| Formula | Symmetry | System | Method | Remark | Result |
|---|---|---|---|---|---|
| tetragonal Ag₆O₈SeSi | I4₁/amd, tetragonal | positive charge carriers (holes) | HSE06 + SOC | - | highest power factor over relaxation time (300 K) 4.3 ×10¹⁰ W/(m K² s); highest power factor over relaxation time (600 K) 9.4 ×10¹⁰ W/(m K² s); highest power factor over relaxation time (900 K) 12 ×10¹⁰ W/(m K² s) |
| monoclinic O₉Sb₃Y | P2₁/m, monoclinic | at 600 kelvin | r2SCAN meta-GGA | - | lattice thermal conductivity (a) 5.7 W/(m K); lattice thermal conductivity (b) 7.2 W/(m K); lattice thermal conductivity (c) 5.3 W/(m K) |
| tetragonal ordered Cd₀.₇₅Zn₀.₂₅Te | I4̄2m, tetragonal | - | r2SCAN and r2SCAN+rVV10 | signs depend on the cell's orientation | ions' part of the Pockels coefficient (r41) 0.59 pm/V; ions' part of the Pockels coefficient (r63) 0.58 pm/V |
| orthorhombic Ag₂CdS₂Se₂Si | Fmm2, orthorhombic | - | r2SCAN meta-GGA | signs depend on the cell's orientation | Pockels coefficient (r51) 2.97 pm/V; Pockels coefficient (r23) -2.64 pm/V; Pockels coefficient (r42) -2.36 pm/V; Pockels coefficient (r13) 2.20 pm/V; Pockels coefficient (r33) -0.12 pm/V |